| Formula | Case | Method | Remark | Reactive adsorption energy (against half a free Al2Me6 molecule) [eV] |
|---|---|---|---|---|
| AlMe3 adsorbed on bare β-Si3N4(10-10) | coverage 0.76 per nm², reacted: split into AlCH3 (on N) and 2 × CH3 (on Si), 2 Al-C bonds opened | ωB97M-V//r2SCAN+rVV10 | not checked against measurements | -7.93 |
| AlMe3 adsorbed on bare Si0.5Ge0.5(100), with buckled dimers (p(2×2)) | coverage 0.82 per nm², reacted: split into AlC2H6 (on Ge and Si) and CH3 (on Si), 1 Al-C bond opened | ωB97M-V//r2SCAN+rVV10 | the same calculation in r2SCAN+rVV10 missed its lab check; one random arrangement of the alloy | -1.98 |